At the r2SCAN+rVV10 level, the reaction SiF4(g) → SiF3* + F* (dissociative adsorption) at the two atoms of one dimer (bare Si and bare Si) on otherwise H-terminated Si(001)-(2×1) (simulation cell of area 2.36 nm²) shows a ΔE$_{ZPE}$ for the forward barrier from the adsorbed state of -0.02 eV, a ZPE(TS) − ZPE(separated reactants) of 0.00 eV, a ΔZPE_ads (pre-reaction state) of 0.02 eV and a zero-point correction to the reaction energy (from the separated reactants to the product) of 0.02 eV.
According to r2SCAN+rVV10, the etch step (*O)SiF3 + HCl(g) → *OH + SiClF3(g) (HCl breaking the last Si-O back bond) on (101) surface of α-cristobalite SiO$_{2}$ with a single-silanol density of 4.9 nm⁻² (in-plane cell area of 1.63 nm²) has a ZPE(TS) − ZPE(adsorbed reactant) of 0.03 eV, a change in zero-point energy from the separated reactants to the transition state of 0.09 eV, a vibrational zero-point correction to ΔE$_{ads}$ of the unreacted molecule of 0.06 eV and a ΔE$_{ZPE}$ (separated reactants → separated products) of 0.10 eV.
According to r2SCAN+rVV10, the etch step (*Ge)2(*SiCl)GeCl + HCl(g) → (*Ge)(*SiCl)GeCl2 + *GeH (HCl breaking the Ge-Ge back bond) on Si$_{0.5}$Ge$_{0.5}$(100)-(2×1):Cl (one Cl per dimer atom) (Ge site with initial bond lengths Ge–Cl 2.16 Å, Ge–Ge 2.44 and 2.45 Å, Ge–Si 2.47 Å, cleavage of the 2.45 Å bond, 1.22 nm² surface cell) (remark: one random arrangement of the alloy) has a ZPE(TS) − ZPE(adsorbed reactant) of -0.06 eV, a change in zero-point energy from the separated reactants to the transition state of -0.04 eV, a vibrational zero-point correction to ΔE$_{ads}$ of the unreacted molecule of 0.02 eV and a ΔE$_{ZPE}$ for forming the product from the separated reactants of 0.05 eV.